First-principles data

* hexagonal LaBr3 (space group P63/m), holes: HSE06+SOC Seebeck coefficient at 600 K (doping 1e+18 per cm³) 700 μV/K, Seebeck coefficient at 600 K (doping 1e+19 per cm³) 502 μV/K, Seebeck coefficient at 600 K (doping 1e+20 per cm³) 307 μV/K, Seebeck coefficient at 600 K (doping 1e+21 per cm³) 129 μV/K
* Ca₃Cu₂Zn₂P₄ (space group #164), n-type carriers: HSE06+SOC Seebeck coefficient at 600 K (doping 1e+18 per cm³) -587 μV/K, Seebeck coefficient at 600 K (doping 1e+19 per cm³) -459 μV/K, Seebeck coefficient at 600 K (doping 1e+20 per cm³) -269 μV/K, Seebeck coefficient at 600 K (doping 1e+21 per cm³) -114 μV/K